{"compound": "HfO6PbSrTi", "space_group": "No. 82", "method": "PBE+U", "remark": "doubtful: it includes the strain energy of another functional's geometry", "energy of mixing ΔE_mix (reference states: Sr2HfTiO6 and Pb2HfTiO6, both in space group I4/m) [meV/atom]": -0.625}